First-principles data

Within r²SCAN, BaSm2PdO5 (P4/mbm) is found to have an average Bader charge of Ba of 1.54 e, an average Bader charge of Sm of 2.14 e, an average Bader charge of Pd of 0.74 e and an average Bader charge of O of -1.31 e. Within HSE06, NaPaSSe2 (#63) is found to have a calculated smallest valence-to-conduction band separation at the same k-point of 2.31 eV, a calculated SOC-corrected band gap of 2.05 eV and a calculated E_g^dir (with SOC) of 2.12 eV. Within r²SCAN, Rh6TiW (#123) is found to have a density of states at the Fermi level with spin-orbit coupling of 0.47 per eV per atom and a cohesive energy with SOC of 5.97 eV per atom. WPd5Ag2 (I4/mmm) was studied in r²SCAN, where its 5d orbital population per W atom (occupied states) equals 4.7, its centroid of the occupied W 5d PDOS (E_F = 0) equals -3.50 eV, its 4d orbital population per Pd atom (occupied states) equals 9.3, its centroid of the occupied Pd 4d PDOS (E_F = 0) equals -3.29 eV, its 4d orbital population per Ag atom (occupied states) equals 9.9 and its centroid of the occupied Ag 4d PDOS (E_F = 0) equals -4.46 eV. Within r2SCAN+rVV10, Tl2CrS3 (C2/c) is found to have a calculated bandgap of 0.32 eV. Within r2SCAN+rVV10, TlSrNbS4 (P21/m) is found to have a b-axis hole effective mass of 0.57 mₑ, a hole eff. mass (12° from [10−1]) of 3.5 mₑ and a hole effective mass at 20 degrees from the direction perpendicular to the bc plane of 7.9 mₑ. V2O5 (C2/m) was studied in r²SCAN, where its elastic stiffness constant C44 equals 25.9 GPa, its elastic stiffness constant C55 equals 35.0 GPa, its elastic stiffness constant C66 equals 49.1 GPa, its elastic stiffness constant C15 equals 8.7 GPa, its elastic stiffness constant C25 equals -3.1 GPa and its elastic stiffness constant C35 equals -3.4 GPa. InO4Ru (#14) was studied in r²SCAN, where its main component V_zz of the EFG tensor at In equals 12.2 ×10²¹ V/m², its In quadrupolar asymmetry parameter η_Q equals 0.36, its magnitude of e²qQ/h at the In site equals 228 MHz, its highest nuclear quadrupole resonance frequency of indium equals 37.7 MHz, its main component V_zz of the EFG tensor at Ru equals -7.31 ×10²¹ V/m² and its Ru quadrupolar asymmetry parameter η_Q equals 0.33. O7SeTe2 (#31) was studied in r2SCAN+rVV10, where its hole density-of-states effective mass equals 2.0 mₑ, its effective density of states in the valence band at 300 K equals 7.1e+19 cm⁻³ and its ΔE(VB1–VB2) equals 0.41 eV. SrPd3Pt2 (P6/mmm) was studied in r²SCAN, where its average Bader charge of Sr equals 1.45 e, its average Bader charge of Pd equals -0.15 e and its average Bader charge of Pt equals -0.50 e. Within r2SCAN+rVV10, ordered YSb0.75As0.25 (#65) is found to have a G of 44.4 GPa, a Young's modulus of elasticity of 110 GPa, a Poisson's ratio σ of 0.24, a density ρ of 5.85 g/cm^3, a bulk modulus −V(∂P/∂V) of 69.4 GPa and a universal anisotropy index A^U of 0.92. Fe2PtW (#123) was studied in r²SCAN, where its worst-axis ρ_0λ equals 11.9 ×10⁻¹⁶ Ω m².